{"compound": "rhombohedral Ge4S7Se", "space_group": "R3m", "system": "constrained to the Sn4S7Se lattice", "method": "DFT (PBE)", "average nearest-neighbor distance ⟨dNN⟩ [Å]": 2.514, "average nearest-neighbor distance at the 6-coordinate Ge site [Å]": 2.546}
{"compound": "tetragonal GaAlWO6", "space_group": "P-42_1m", "system": "+1% biaxial strain parallel to (001), zero out-of-plane strain", "method": "DFT (PBE)", "average nearest-neighbor distance ⟨dNN⟩ [Å]": 1.924, "minimum first-shell distance around Ga [Å]": 1.994, "longest center-to-vertex distance in the Ga coordination polyhedron [Å]": 2.043}
{"compound": "monoclinic CoCu", "space_group": "C2/m", "system": "+1.6% strain along the [100] axis, no transverse cell relaxation", "method": "DFT (PBE)", "average nearest-neighbor distance ⟨dNN⟩ [Å]": 2.469, "minimum first-shell distance around Cu [Å]": 2.490, "longest center-to-vertex distance in the Cu coordination polyhedron [Å]": 2.640}
{"compound": "hexagonal HfZrN2", "space_group": "P-6m2", "system": "+2.25% biaxial strain parallel to (10-10), zero out-of-plane strain", "method": "DFT (PBEsol)", "average nearest-neighbor distance ⟨dNN⟩ [Å]": 2.268, "minimum first-shell distance around Hf [Å]": 2.260, "longest center-to-vertex distance in the Hf coordination polyhedron [Å]": 2.294}
{"compound": "graphite (C)", "space_group": "P6_3/mmc", "system": "-2.4% biaxial strain parallel to (0001), zero out-of-plane strain", "method": "rev-vdW-DF2", "average nearest-neighbor distance ⟨dNN⟩ [Å]": 1.389, "minimum first-shell distance around C [Å]": 1.389, "longest center-to-vertex distance in the C coordination polyhedron [Å]": 1.389}
{"compound": "tetragonal La2ScAlO6", "space_group": "I4/m", "system": "+3% biaxial strain parallel to (001), zero out-of-plane strain", "method": "r2SCAN meta-GGA", "average nearest-neighbor distance ⟨dNN⟩ [Å]": 2.066, "minimum first-shell distance around La [Å]": 2.512, "longest center-to-vertex distance in the La coordination polyhedron [Å]": 2.846}
{"compound": "GaBNSb", "space_group": "P3m1", "system": "+5.4% shear strain between [11-20] and [1-100]", "method": "DFT (PBEsol)", "average nearest-neighbor distance ⟨dNN⟩ [Å]": 1.846, "minimum first-shell distance around B [Å]": 1.551, "longest center-to-vertex distance in the B coordination polyhedron [Å]": 1.551}
{"compound": "CsRbO", "space_group": "F-43m", "system": "-1.5% biaxial strain in the (001) plane, other dimensions held", "method": "DFT (PBEsol)", "average nearest-neighbor distance ⟨dNN⟩ [Å]": 2.955, "minimum first-shell distance around O [Å]": 2.955, "longest center-to-vertex distance in the O coordination polyhedron [Å]": 2.955}
{"compound": "hexagonal TiPdGe", "space_group": "P-62m", "system": "-1.5% biaxial strain parallel to (0001), zero out-of-plane strain", "method": "DFT (PBE)", "average nearest-neighbor distance ⟨dNN⟩ [Å]": 2.553, "minimum first-shell distance around Pd [Å]": 2.467, "longest center-to-vertex distance in the Pd coordination polyhedron [Å]": 2.516}
{"compound": "tetragonal Pb4As", "space_group": "I4/mmm", "method": "DFT (PBE)", "remark": "doubtful", "average nearest-neighbor distance ⟨dNN⟩ [Å]": 3.260}
{"compound": "trigonal Ga3P2As", "space_group": "P3m1", "system": "constrained to the In3P2As lattice", "method": "DFT (PBE)", "average nearest-neighbor distance ⟨dNN⟩ [Å]": 2.583, "average nearest-neighbor distance at the 4-coordinate Ga site [Å]": 2.613}
{"compound": "cubic BaSrTi2O6", "space_group": "Fm-3m", "system": "+3% biaxial strain parallel to (111), zero out-of-plane strain", "method": "DFT (PBE)", "average nearest-neighbor distance ⟨dNN⟩ [Å]": 2.198, "minimum first-shell distance around Ba [Å]": 2.849, "longest center-to-vertex distance in the Ba coordination polyhedron [Å]": 2.905}
{"compound": "zincblende InP", "space_group": "F-43m", "system": "under +3.6% shear between [110] and [001]", "method": "DFT (PBEsol)", "average nearest-neighbor distance ⟨dNN⟩ [Å]": 2.529, "minimum first-shell distance around In [Å]": 2.529, "longest center-to-vertex distance in the In coordination polyhedron [Å]": 2.556}
{"compound": "cubic AgBr", "space_group": "F-43m", "system": "+1.5% biaxial strain parallel to (001), zero out-of-plane strain", "method": "DFT (PBE)", "average nearest-neighbor distance ⟨dNN⟩ [Å]": 2.759, "minimum first-shell distance around Br [Å]": 2.759, "longest center-to-vertex distance in the Br coordination polyhedron [Å]": 2.759}
{"compound": "orthorhombic GeHfO4", "space_group": "Cmmm", "system": "constrained to the GeTiO4 lattice", "method": "DFT (PBE)", "average nearest-neighbor distance ⟨dNN⟩ [Å]": 1.897, "average nearest-neighbor distance at the 6-coordinate Hf site [Å]": 2.019}
{"compound": "orthorhombic SrPbZr2O6", "space_group": "Pmm2", "system": "-3.6% strain along the [010] axis, no transverse cell relaxation", "method": "DFT (PBE)", "average nearest-neighbor distance ⟨dNN⟩ [Å]": 2.141, "minimum first-shell distance around Pb [Å]": 2.512, "longest center-to-vertex distance in the Pb coordination polyhedron [Å]": 2.536}
{"compound": "rhombohedral SnSSe", "space_group": "R3m", "system": "constrained to the WSSe lattice", "method": "r²SCAN+D3(BJ)", "average nearest-neighbor distance ⟨dNN⟩ [Å]": 2.569, "average nearest-neighbor distance at the 6-coordinate Sn site [Å]": 2.606}
{"compound": "PbZn3Se2Te2", "space_group": "Pm", "system": "on the lattice of HgZn3Se2Te2", "method": "r2SCAN meta-GGA", "average nearest-neighbor distance ⟨dNN⟩ [Å]": 2.538, "average nearest-neighbor distance at the 4-coordinate Pb site [Å]": 2.985}
{"compound": "monoclinic HfTa2Nb4N7", "space_group": "Cm", "system": "+1% biaxial strain parallel to (001), zero out-of-plane strain", "method": "DFT (PBE)", "average nearest-neighbor distance ⟨dNN⟩ [Å]": 2.197, "minimum first-shell distance around Ta [Å]": 2.118, "longest center-to-vertex distance in the Ta coordination polyhedron [Å]": 2.256}
{"compound": "VAsBr", "system": "atomically thin sheet", "method": "DFT (PBEsol)", "average nearest-neighbor distance ⟨dNN⟩ [Å]": 2.489, "thickness d from the bottommost to the topmost atom [Å]": 3.243, "unit cell dimension a [Å]": 3.305, "average nearest-neighbor distance at the 6-coordinate V site [Å]": 2.505}
{"compound": "TiZrSe2Te2", "space_group": "Pm", "system": "on the lattice of TiPtSe2Te2", "method": "PBE+D3(BJ)", "average nearest-neighbor distance ⟨dNN⟩ [Å]": 2.622, "average nearest-neighbor distance at the 6-coordinate Zr site [Å]": 2.736}
{"compound": "cubic TmCd", "space_group": "Pm-3m", "system": "constrained to the TmZn lattice", "method": "DFT-LDA", "average nearest-neighbor distance ⟨dNN⟩ [Å]": 2.982, "average nearest-neighbor distance at the 8-coordinate Cd site [Å]": 2.982}
{"compound": "hexagonal Ti4MoN5", "space_group": "P-6m2", "system": "constrained to the W4MoN5 lattice", "method": "DFT (PBEsol)", "average nearest-neighbor distance ⟨dNN⟩ [Å]": 2.145, "average nearest-neighbor distance at the 6-coordinate Ti site [Å]": 2.192}
{"compound": "hexagonal LaRh3Ga2", "space_group": "P6/mmm", "system": "+2% biaxial strain parallel to (0001), zero out-of-plane strain", "method": "DFT (PBEsol)", "average nearest-neighbor distance ⟨dNN⟩ [Å]": 2.646, "minimum first-shell distance around Ga [Å]": 2.518, "longest center-to-vertex distance in the Ga coordination polyhedron [Å]": 2.518}
{"compound": "tetragonal LaTaO4", "space_group": "P-4m2", "system": "constrained to the YTaO4 lattice", "method": "DFT (PBEsol)", "average nearest-neighbor distance ⟨dNN⟩ [Å]": 2.147, "average nearest-neighbor distance at the 4-coordinate La site [Å]": 2.329}
{"compound": "hexagonal IrCu", "space_group": "P-6m2", "system": "constrained to the CoCu lattice", "method": "DFT (PBEsol)", "average nearest-neighbor distance ⟨dNN⟩ [Å]": 2.453, "average nearest-neighbor distance at the 12-coordinate Ir site [Å]": 2.487}
{"compound": "HfSnS4", "system": "atomically thin sheet", "method": "DFT (PBE)", "average nearest-neighbor distance ⟨dNN⟩ [Å]": 2.565, "thickness d from the bottommost to the topmost atom [Å]": 2.926, "unit cell dimension a [Å]": 3.665, "unit-cell edge length b [Å]": 6.446, "average nearest-neighbor distance at the 6-coordinate Hf site [Å]": 2.573}
{"compound": "rhombohedral InScZnO4", "space_group": "R3m", "system": "constrained to the InGaZnO4 lattice", "method": "DFT (PBEsol)", "average nearest-neighbor distance ⟨dNN⟩ [Å]": 1.977, "average nearest-neighbor distance at the 5-coordinate Sc site [Å]": 1.973}
{"compound": "BiSbTe3", "system": "atomically thin sheet, in-plane εxx = εyy = +0.5%", "method": "DFT (PBEsol)", "average nearest-neighbor distance ⟨dNN⟩ [Å]": 3.044, "thickness d from the bottommost to the topmost atom [Å]": 7.393, "minimum first-shell distance around Bi [Å]": 3.040, "longest center-to-vertex distance in the Bi coordination polyhedron [Å]": 3.227}
{"compound": "trigonal Ga3AlP2Sb2", "space_group": "P3m1", "system": "constrained to the Ga3AlP2As2 lattice", "method": "DFT (PBEsol)", "average nearest-neighbor distance ⟨dNN⟩ [Å]": 2.367, "average nearest-neighbor distance at the 4-coordinate Sb site [Å]": 2.491}
{"compound": "PbSrGe2O6", "space_group": "P4/mmm", "system": "on the lattice of BaSrGe2O6", "method": "DFT (PBE)", "average nearest-neighbor distance ⟨dNN⟩ [Å]": 2.111, "average nearest-neighbor distance at the 12-coordinate Pb site [Å]": 2.787}
{"compound": "orthorhombic K3RbSeTe4", "space_group": "Imm2", "system": "-1.5% biaxial strain parallel to (001), zero out-of-plane strain", "method": "DFT (PBE)", "average nearest-neighbor distance ⟨dNN⟩ [Å]": 3.072, "minimum first-shell distance around Rb [Å]": 3.515}